{"formula": "α-In2Se3-type monolayer of Al2Se3 at the transition state of uniform reversal with its dipole like the polar form's", "case": "lower metal fourfold and upper metal sixfold coordinated, perpendicular applied field D/ε0, positive when pointing up, clamped-ion", "xc": "DFT (PBEsol)", "remark": "not checked against measurements", "energy relative to its polar form at -2 V/nm [meV per 5-atom cell]": 76.03, "energy relative to its polar form at -1 V/nm [meV per 5-atom cell]": 71.65, "energy relative to its polar form at -0.4 V/nm [meV per 5-atom cell]": 69.05, "energy relative to its polar form at 0 V/nm [meV per 5-atom cell]": 67.32, "energy relative to its polar form at 0.4 V/nm [meV per 5-atom cell]": 65.61, "energy relative to its polar form at 1 V/nm [meV per 5-atom cell]": 63.07}